Formula; Space group; System; Method; Remark; Result
orthorhombic Al1 O4 Sb1; Cmcm; -; G0W0+BSE; -; "E_b^exc of the direct-exciton ground state 0.525 eV; n(589 nm) with excitonic effects 1.898"
cubic P4 Si3; Fd3̄m; -; MS1; doubtful; electronic density of states near the Fermi level (within about 0.4 eV) 0.293 states/eV per atom
NaLi2KI4; I-42m; -; HSE; -; theoretical E_g 4.8 eV
cubic Al1 Co1 Mn2; F4̄3m; +3% shear strain between [110] and [001]; WC; doubtful: the run may have ended in a false, metastable or unconverged electronic or spin state; highest spin moment of any atom 3.182 μB
tetragonal Ir2 La1 Ta2; I4/mmm; -; WC; -; electronic density of states near the Fermi level (within about 0.2 eV) 0.646 states/eV per atom
monoclinic Mg2 O8 Os1 Ru1; P2; -; GGA-PBEsol; doubtful; "shear modulus (VRH average) 66.63 GPa; aggregate Young's modulus Y (VRH) 172.6 GPa; maximum zone-centre vibrational frequency of the computational cell 823.0 1/cm; energy relative to the composition-weighted average of MgRuO₄ and MgOsO₄ in their P2/c forms -18.91 meV per atom; Poisson's ratio from the Hill-averaged bulk and shear moduli 0.295; longitudinal sound speed in the polycrystalline material 6.174 km/s"
monoclinic Cs1 F5 K1 Rb3; Cm; -; r²SCAN; -; "calculated density 3.850 g/cc; average nearest-neighbor distance ⟨d_NN⟩ 2.755 Å; lattice constant a 13.28 Å; b lattice parameter 3.988 Å; lattice parameter c 9.796 Å; angle between the a and c axes of the conventional cell 119.5 degrees"
SrThBr6; R-3; -; SG4; -; lowest ω_opt(Γ) (< 0 if imaginary) 32.35 1/cm
tetragonal Co1 Sn2; I4/mcm; +3% uniaxial strain along [110], other dimensions held; HSE; -; theoretical E_g 0.0 eV
tetragonal Cu1 Ga2 Rh1; I4̄m2; -; SCAN; -; "electronic density of states near the Fermi level (within about 0.2 eV) 0.231 states/eV per atom; average Fermi velocity 8.195 10⁵ m/s"
LaPdAgGa2; I-4m2; -; GGA-PBEsol; -; "single-crystal elastic constant C33 115.5 GPa; single-crystal elastic constant C44 30.70 GPa; Poisson's ratio from the Hill-averaged bulk and shear moduli 0.399; longitudinal sound speed in the polycrystalline material 3.872 km/s; transverse wave speed c_T in a polycrystalline solid 1.587 km/s; Debye temperature from elastic wave velocities 197.8 K"
monoclinic Ag1 B1 S2; C2/m; -; r²SCAN; -; ΔE_f -0.2 eV per atom
monoclinic S4 Se2 Ti3; C2/m; at 1 GPa; rVV10; without LO-TO splitting; highest-frequency Γ mode without LO–TO splitting 344 1/cm
InGaAl4N5As; Cm; -; r²SCAN; -; "average nearest-neighbor distance around Ga (CN = 4) 1.985 Å; average nearest-neighbor distance around In (CN = 4) 2.291 Å"
NbCd2; P6/mmm; -; HISS+SOC; without LO-TO splitting; highest-frequency Γ mode without LO–TO splitting 195 1/cm
cubic Cd4 O3 S1; P4̄3m; -; r²SCAN; -; "maximum zone-centre vibrational frequency of the computational cell 431.6 1/cm; energy relative to the composition-weighted average of CdS and CdO in their F4̄3m forms 44.34 meV per atom"
triclinic Al4 As4 Cd1 O4 Zn3; P1; -; evGW@r²SCAN; -; theoretical E_g 1.6 eV
monoclinic Mg5 S3 Se2; Cm; -1.2% biaxial strain in the (001) plane; HSE; -; theoretical E_g 3.8 eV
monoclinic Cu1 Ga1 O2; C2/m; -; GGA-PBEsol; -; "shear modulus (VRH average) 61.53 GPa; aggregate Young's modulus Y (VRH) 164.4 GPa; Poisson's ratio from the Hill-averaged bulk and shear moduli 0.336; longitudinal sound speed in the polycrystalline material 6.300 km/s; transverse wave speed c_T in a polycrystalline solid 3.133 km/s; Debye temperature from elastic wave velocities 471.4 K"
tetragonal Al2 Bi1 P1; I4̄2d; -; HSE; doubtful: it includes the strain energy of another functional's geometry; ΔE_f -0.3 eV per atom
orthorhombic La4 Mg1 N4 Zn1; Cmmm; -; GGA-PBEsol; -; "electronic density of states near the Fermi level (within about 0.4 eV) 0.344 states/eV per atom; shear modulus (VRH average) 61.03 GPa; aggregate Young's modulus Y (VRH) 152.4 GPa; maximum zone-centre vibrational frequency of the computational cell 490.9 1/cm; Poisson's ratio from the Hill-averaged bulk and shear moduli 0.249; longitudinal sound speed in the polycrystalline material 5.325 km/s"
Ge7Sn3; Imm2; -; GFN1-xTB (tight binding); -; lowest ω_opt(Γ) (< 0 if imaginary) 30.07 1/cm
MnP-type WP; -; -; PET-OMat-S (machine-learned potential); without LO-TO splitting; highest-frequency Γ mode without LO–TO splitting 408 1/cm
orthorhombic Br1 H2 I3 Tl2; Fmm2; -; r²SCAN; -; "lattice constant a 8.267 Å; b lattice parameter 11.28 Å; lattice parameter c 11.24 Å; calculated density 5.520 g/cc; average nearest-neighbor distance ⟨d_NN⟩ 2.256 Å"